According to CCSD(T)//ωB97X-D3(BJ), the gas-phase dissociation AlCl2(dmae) → AlCl(dmae) + Cl (dmae: 2-dimethylaminoethoxo) (remark: not checked against measurements) has a bond cleavage energy at 0 K of 5.41 eV.

According to HISS, substitutional Ga on an Al site near the amorphous Al2O3/amorphous In3GaZn2O8 interface (2.3 Å into the amorphous Al2O3 from interface 2, at a site bonded to 4 O, Fermi level at the VBM of amorphous In3GaZn2O8, against α-Ga and fcc Al) (remark: one site in one model; a hybrid's energy for a metal is a doubtful reference; not checked against measurements) has a formation energy of the 0 charge state of 3.19 eV.